Calculated properties

compound  space group  method  remark  ΔE_f [eV/atom]
TiPdAu2  Pmmn  vdW-DF-C09  doubtful: it includes the strain energy of another functional's geometry  -0.48
NiAsS4  C2/m  DFT-LDA  -  -0.29
Tl3BO3  P6_3/m  MACE-MPA-0+D3(BJ) (machine-learned potential)  -  -1.47
Ti6Si2C  P-62m  MACE-MPA-0 (machine-learned potential)  -  -0.63